Computed values

r²SCAN gives the (H_{i}–O_{i}) defect complex in 4H-silicon carbide (space group P63mc, #186) (4H polytype, charge -1, atom: O with 1 C at 1.41 Å and 1 Si at 1.63 Å, part of the defect) a ground-state Bader charge of O of -1.44 e.
r2SCAN on r2SCAN+rVV10 geometries gives a surface O atom (bonded to 5 Al; 2.2 Å below the adsorbate-free surface's top heavy atom; one of 2 alike) beside intact adsorbed AlEt3 on bare (0001) surface of α-Al2O3 (adsorption density 0.73 nm⁻²) (remark: at best metastable, as a reacted form is lower) a Bader charge on O in the ground state of -1.70 e and a Q_Bader of O (final state, incl. core-hole charge) of -0.99 e.
r2SCAN on r2SCAN+rVV10 geometries gives an O atom (in a molecule with no bond to the surface; bonded to 2 H; accepting 2 H bonds from O, donating an H bond to O) of intact adsorbed H2O on α-cristobalite SiO2(101) surface with 4.9 single silanol groups per nm² (adsorption density 0.61 nm⁻²) a Bader charge on O in the ground state of -1.28 e, a Q_Bader of O (final state, incl. core-hole charge) of -1.11 e and a Bader electrons gained by the adsorbate upon core-hole creation (overestimates the charge transfer) of 0.14.
r²SCAN gives interstitial O at the coherent twin boundary on (112) in Nb (space group Im-3m) (after sliding sideways from the ideal structure) a Bader charge on O at the most stable fault site of -1.37 e, a nearest-neighbour distance of O at the lowest-energy site in the fault of 2.006 Å, a Q_Bader(O), far from the fault of -1.38 e, a dNN(O) far from the fault of 2.021 Å and a V_rel (far from the fault) of 7.7 Å³.
r2SCAN on r2SCAN+rVV10 geometries predicts that a surface O atom (bonded to 3 Hf; 1.7 Å below the surface's top heavy atom; one of 4 alike) of pristine monoclinic HfO2(001) (remark: the surface is metastable, as it has a lower form) has a Bader charge on O in the ground state of -1.27 e and a Q_Bader of O (final state, incl. core-hole charge) of -0.77 e.
r²SCAN predicts that Al on Zn's site next to a vacancy of In in InGaZnO4 (space group P2/m) (Ga and Zn ordered in rows, charge -2, on the In site with 6 O at 2.15 to 2.21 Å, atom: O with 1 Zn at 1.88 Å and 2 In at 2.06 Å, 2.4 Å from the defect) has a ground-state Bader charge of O of -1.26 e and an O Bader charge variation ΔQ with respect to the perfect lattice of 0.02 e.
r²SCAN predicts that the (N_{O}–V_{La}) defect complex in A-lanthanum oxide (charge +2, on the O site with 4 La at 2.37 to 2.45 Å, atom: O with 1 N at 1.26 Å and 3 La at 2.80 to 2.88 Å, 1.3 Å from the defect) has a ground-state Bader charge of O of -0.70 e.
r²SCAN gives C_{O} in bixbyite indium oxide (net charge +2 e) a QTAIM charge of a single O atom 2.8 Å away from the defect centre of -1.26 e, a QTAIM charge of a single O atom 3.0 Å away from the defect centre of -1.28 e, a QTAIM charge of a single O atom 3.1 Å away from the defect centre of -1.26 e, a QTAIM charge of a single O atom 3.2 Å away from the defect centre of -1.27 e, a QTAIM charge of a single In atom 3.2 Å away from the defect centre of 1.54 e and a QTAIM charge of a single O atom 3.3 Å away from the defect centre of -1.26 e.
r²SCAN predicts that Si on Hf's site next to interstitial O in HfZrO4 (space group Pc) (polar orthorhombic phase, Hf and Zr in alternate (001) planes, charge +2, on the O site with 2 Hf at 2.13 to 2.25 Å and 2 Zr at 2.13 to 2.26 Å, atom: O with 1 O at 1.48 Å, 1 Hf at 2.06 Å and 1 Zr at 2.21 Å, part of the defect) has a ground-state Bader charge of O of -0.68 e.
r2SCAN on r2SCAN+rVV10 geometries gives an O atom (in CO; bonded to C) of the adsorbed product of the step CoCp(CO)2 → Co(C5H5)(CO)* + CO* on uncovered (111) face of iridium (adsorption density 0.98 nm⁻²) (remark: the product may have lower forms) a Bader charge on O in the ground state of -1.11 e, a Q_Bader of O (final state, incl. core-hole charge) of -0.73 e and a Bader electrons gained by the adsorbate upon core-hole creation (overestimates the charge transfer) of 0.92.
r²SCAN predicts that C_{O} in rutile tin dioxide (space group P42/mnm, #136) (charge +4, atom: O with 1 C at 1.43 Å and 2 Sn at 2.10 to 2.29 Å, 1.4 Å from the defect) (remark: metastable, as the same atoms form a lower defect; a lower, rearranged state exists) has a ground-state Bader charge of O of -1.21 e and an O Bader charge variation ΔQ with respect to the perfect lattice of 0.08 e.
r²SCAN gives the (Ga_{Zn}–V_{Zn}) defect complex in zincite (zinc oxide) (net charge -1 e) a QTAIM charge of a single O atom 1.3 Å away from the defect centre of -1.26 e, a QTAIM charge of a single O atom 2.1 Å away from the defect centre of -1.28 e, a ⟨q_Bader⟩ over 2 O atoms at 2.7 Å from the defect centre of -1.24 e, a ⟨q_Bader⟩ over 4 Zn atoms at 2.8 Å from the defect centre of 1.27 e, a ⟨q_Bader⟩ over 2 O atoms at 3.1 Å from the defect centre of -1.29 e and a QTAIM charge of a single O atom 3.7 Å away from the defect centre of -1.25 e.
r2SCAN on r2SCAN+rVV10 geometries predicts that an O atom (bonded to O, and to Si of the surface; one of 2 alike) of intact adsorbed O2 on bare NiSi (010) substrate (Pnma axes, b < a, c) (adsorption density 0.89 nm⁻²) (remark: the thin slab distorts; the surface is metastable, as it has a lower form; at best metastable, as a reacted form is lower) has a Bader charge on O in the ground state of -0.83 e, a Q_Bader of O (final state, incl. core-hole charge) of -0.60 e, a Bader electrons gained by the adsorbate upon core-hole creation (overestimates the charge transfer) of 0.81 and a range (max − min) of O 1s shifts over like atoms in the initial-state approximation of 0.15 eV.
r2SCAN on r2SCAN+rVV10 geometries gives an O atom (in O2; bonded to O, and to Ge of the surface; one of 2 alike) of reacted O3 (split into O (on Ge) and O2 (on Ge)) on unpassivated germanium (100) in the p(2×2) tilted-dimer structure (adsorption density 0.78 nm⁻²) (remark: other products may be lower; less sure, as electrons probably drifted into a level that the hole pulls down) a Q_Bader of O (final state, incl. core-hole charge) of -0.41 e and a Bader electrons gained by the adsorbate upon core-hole creation (overestimates the charge transfer) of 0.59.
r2SCAN on r2SCAN+rVV10 geometries predicts that an O atom (bonded to C; one of 3 alike) of intact adsorbed Mo(CO)6 on uncovered (110) face of tungsten (adsorption density 0.88 nm⁻²) (remark: at best metastable, as a reacted form is lower; a charge-transfer final state, so the main line may lie higher) has a Q_Bader of O (final state, incl. core-hole charge) of -0.72 e and a Bader electrons gained by the adsorbate upon core-hole creation (overestimates the charge transfer) of 0.91.
r²SCAN predicts that the (V_{O}–V_{Ti}) defect complex in anatase (titanium dioxide) (net charge -2 e) (remark: HSE06 may give another structure) has a QTAIM charge of a single O atom 2.0 Å away from the defect centre of -1.06 e, a ⟨q_Bader⟩ over 2 O atoms at 2.2 Å from the defect centre of -1.02 e, a QTAIM charge of a single Ti atom 2.6 Å away from the defect centre of 2.26 e, a QTAIM charge of a single O atom 2.7 Å away from the defect centre of -1.05 e, a QTAIM charge of a single O atom 2.9 Å away from the defect centre of -1.00 e and a QTAIM charge of a single O atom 3.1 Å away from the defect centre of -1.20 e.
r²SCAN predicts that Sn_{Si} in sinoite (disilicon dinitride oxide) (charge 0, atom: O with 1 Si at 1.62 Å and 1 Sn at 1.92 Å, 1.9 Å from the defect) has a ground-state Bader charge of O of -1.45 e and an O Bader charge variation ΔQ with respect to the perfect lattice of 0.19 e.
r²SCAN predicts that the V_Al–O complex in cubic platinum dialuminide (space group Fm-3m, #225) (O adjacent to 3 Al, after one Pt hops from its regular site into the Al vacancy) has an O Bader charge of -1.75 e and a Bader atomic volume of oxygen of 15.1 Å³.